Q: What does scalar-relativistic r²SCAN give for the isolated neutral V–Os diatomic system (lowest-energy state found, classical scattering from the repulsive branch, as a function of c.m. collision energy) (remark: not checked against measurements)?
A: The momentum transfer cross-section σ$_{mt}$ at a collision energy of 100 eV is 3.86 Å², the momentum transfer cross-section σ$_{mt}$ at a collision energy of 300 eV is 2.59 Å², the momentum transfer cross-section σ$_{mt}$ at a collision energy of 1000 eV is 1.52 Å² and the momentum transfer cross-section σ$_{mt}$ at a collision energy of 3000 eV is 0.830 Å².

Task: estimate the scalar-relativistic CCSD(T) result for the isolated neutral Cr–Y diatomic system (lowest-energy state found, classical scattering from the repulsive branch, as a function of c.m. collision energy) (remark: not checked against measurements; a point of its curve is missing; less sure, as one determinant describes the pair poorly).
Answer: momentum transfer cross-section σ$_{mt}$ at a collision energy of 100 eV 3.77 Å², momentum transfer cross-section σ$_{mt}$ at a collision energy of 300 eV 2.39 Å², momentum transfer cross-section σ$_{mt}$ at a collision energy of 1000 eV 1.32 Å² and momentum transfer cross-section σ$_{mt}$ at a collision energy of 3000 eV 0.662 Å²